Simulation summary

CoPt4Ni (P4/mmm), (110) surface, 7.7 Å film; PBEsol; magnetization M: 0.6 μB/atom
MnMg₂I₆ (P-31m); HISS; magnetization M: 0.6 μB/atom
NpAsTe (P4/nmm); optB86b-vdW+SOC; magnetization M: 1.0 μB/atom
Co3PtNi3 (P63/m), (0001) surface, 6.1 Å film; PBEsol; magnetization M: 1.1 μB/atom
CoBaO₃ (Cmcm); r2SCAN+rVV10; magnetization M: 0.6 μB/atom
(110) Ga₃Co₇ surface (C2/m), 7.6 Å thin film; PBEsol; magnetization M: 0.9 μB/atom
(11-20) AlCu₄Ni₂ surface (R3m), 6.4 Å thin film; LDA; magnetization M: 0.1 μB/atom
CoSc₂Mg₂ (I4/mmm); PBEsol; magnetization M: 0.1 μB/atom
GaCo₅C₂ (Immm); r2SCAN (remark: not the ground state; doubtful: it relaxed to a cell whose proportions differ from the given one's by over 8%); magnetization M: 0.5 μB/atom
(11-20) PdCo₆Fe surface (P3m1), 3.8 Å thin film; r2SCAN; magnetization M: 1.9 μB/atom
TaFePt2 (I4/mmm), (100) surface, 5.7 Å film; HISS; magnetization M: 0.8 μB/atom
(11-20) CuCoRu₂ surface (P-6m2), 7.8 Å thin film; PBEsol; magnetization M: 0.5 μB/atom
(001) VYO₃ surface (Pnma), 10.4 Å thin film; r2SCAN; magnetization M: 0.4 μB/atom
Ba2RhNi2 (R-3m), (10-10) surface, 3.7 Å film; optB86b-vdW (remark: doubtful: a label or description may not fit the structure that was computed); magnetization M: 0.1 μB/atom
(100) Co₃Fe surface (I4/mmm), 3.5 Å thin film; HSE06; magnetization M: 2.2 μB/atom
FeGeOSe (Pca2₁), 2D slab, thickness 1 layer; r2SCAN (remark: not the ground state); magnetization M: 1.0 μB/atom
RhOsSrBaO₆ (R3); HSE06; magnetization M: 0.3 μB/atom
Mn₂PbO₆ (P-31m); LDA (remark: not the ground state); magnetization M: 0.6 μB/atom
(100) Cu₄Co₃ surface (I4mm), 3.7 Å thin film; r2SCAN; magnetization M: 0.8 μB/atom
Ba6Os2N6O (R-3); HISS (remark: doubtful: the cell isn't fully relaxed); magnetization M: 0.1 μB/atom
ZnPt₃Ti₂ (C2/m); SOGGA; magnetization M: 0.1 μB/atom
FeTlO3 (R-3); HSE12 (remark: not the ground state); magnetization M: 0.6 μB/atom
(100) zircon-type CrPrO₄ surface, 3.6 Å thin film; r2SCAN; magnetization M: 0.5 μB/atom
(010) MnNbTaB₄ surface (Imm2), 4.8 Å thin film; PBEsol; magnetization M: 0.3 μB/atom
Cr₂TeO₆, slab cut parallel to the (001) plane, ~9 Å thick, outermost O replaced by Se; r2SCAN; magnetization M: 0.7 μB/atom
NiUSrBaO₆ (F-43m); TM; magnetization M: 0.2 μB/atom
(100) NiYb₂BaO₅ surface (Immm), 5.5 Å thin film; LDA; magnetization M: 0.2 μB/atom
CoCu2 (P2/m), (001) surface, 18.5 Å film; HSE06; magnetization M: 0.7 μB/atom
Mn₃B₄ (C2/m); r2SCAN; magnetization M: 1.0 μB/atom
(100) PtEuGe₃ surface (I4mm), 4.4 Å thin film; PBEsol; magnetization M: 1.4 μB/atom
GaIrRuCr (F-43m); OFR2 (remark: not the ground state); magnetization M: 0.5 μB/atom
CoMnVSi (F-43m); PBEsol; magnetization M: 0.2 μB/atom